PuRh2Au [P4/mmm, #123]
functional: DFT (r2SCAN)
avg. Bader vol. (Pu): 17.0 Å3
avg. Bader vol. (Rh): 16.7 Å3
avg. Bader vol. (Au): 18.8 Å3

Ti5IrPd4 [P4/mmm, #123]
functional: DFT (r2SCAN)
avg. Bader vol. (Ti): 10.4 Å3
avg. Bader vol. (Ir): 20.7 Å3
avg. Bader vol. (Pd): 20.2 Å3

ScHfZnAl [F-43m, #216]
functional: DFT (r2SCAN)
avg. Bader vol. (Sc): 11.8 Å3
avg. Bader vol. (Hf): 19.1 Å3
avg. Bader vol. (Zn): 20.0 Å3
avg. Bader vol. (Al): 22.7 Å3

BaZrSe3 [C2221, #20]
functional: r2SCAN+rVV10
avg. Bader vol. (Ba): 28.9 Å3
avg. Bader vol. (Zr): 13.1 Å3
avg. Bader vol. (Se): 33.1 Å3